Simulation summary

* GaInCu2Ni2Ti2 (space group P-4m2): r²SCAN mean interband ε2 from 800 to 2500 nm 32
* Ca2PtGe (space group Amm2): r²SCAN mean interband ε2 from 800 to 2500 nm 11
* Mo3YB7 (space group Pnma): r²SCAN mean interband ε2 from 800 to 2500 nm 36
* Li2AuIn (space group F-43m): r²SCAN mean interband ε2 from 800 to 2500 nm 20
* Fe3Mn2Ge (space group I41/amd): r²SCAN mean interband ε2 from 800 to 2500 nm 47
* Ag3PdBa2Sb4 (space group P-4m2): r²SCAN+rVV10 mean interband ε2 from 800 to 2500 nm 25
* GeAsTe3 (space group P21/m): r²SCAN+rVV10 mean interband ε2 from 800 to 2500 nm 22
* Ta2YbB6 (space group P6/mmm): r²SCAN mean interband ε2 from 800 to 2500 nm 46
* ordered Hf0.75Ti0.25Fe (space group P4/mmm): r²SCAN mean interband ε2 from 800 to 2500 nm 30
* AgAu5Zn (space group P4/mmm): r²SCAN mean interband ε2 from 800 to 2500 nm 35
* Au6Pd5 (space group Cmmm): r²SCAN mean interband ε2 from 800 to 2500 nm 32
* TmTc2 (space group P63/mmc): r²SCAN mean interband ε2 from 800 to 2500 nm 64
* TiRhPdSe4 (space group Cm): r²SCAN mean interband ε2 from 800 to 2500 nm 27
* IrCo3Te8 (space group C2/m): r²SCAN+rVV10 mean interband ε2 from 800 to 2500 nm 24
* Pd3Cu2Ag (space group P4/mmm): r²SCAN mean interband ε2 from 800 to 2500 nm 23
* MnCuAu2 (space group P4/mmm): r²SCAN mean interband ε2 from 800 to 2500 nm 19
* Al3ZnY2 (space group P63/mmc): r²SCAN mean interband ε2 from 800 to 2500 nm 32
* RhMgLa (space group Pnma): r²SCAN mean interband ε2 from 800 to 2500 nm 37
* Hf2AlSi (space group P21/m): r²SCAN mean interband ε2 from 800 to 2500 nm 21
* Pd9Al2Bi (space group P4/mmm): r²SCAN mean interband ε2 from 800 to 2500 nm 42
* SnAlSc2C (space group P4/mmm): r²SCAN mean interband ε2 from 800 to 2500 nm 16
* Ni4Pt5 (space group I4/mmm): r²SCAN mean interband ε2 from 800 to 2500 nm 71
* Ir2RhTi (space group P4/mmm): r²SCAN mean interband ε2 from 800 to 2500 nm 35
* RhNi4Ti (space group P6/mmm): r²SCAN mean interband ε2 from 800 to 2500 nm 52